Calculations on BaPbSn2O6 (P4/mmm) (P4/mmm order with 33% unlike pairs) with DFT-PBEsol (remark: doubtful: it includes the strain energy of another functional's geometry) yield an energy relative to the Fm-3m ordering of 2.030 meV atom⁻¹.

Calculations on cesium silver bismuth bromide (P4/mmm, no. 123) (67% unlike-species pairs, P4/mmm ordering) with MACE-MPA-0 (machine-learned potential) yield an energy relative to the Fm-3m ordering of 26.82 meV atom⁻¹.